Computed values

Compound & Case & Method & Remark & Electronic adsorption energy ΔE$_{ads}$, exothermic negative [eV] \\
\hline
aniline adsorbed on bare CoSi2(111), ending in a Si-Co-Si trilayer & 0.91 intact molecules per nm² & rev-vdW-DF2 & not checked against measurements & -1.09 \\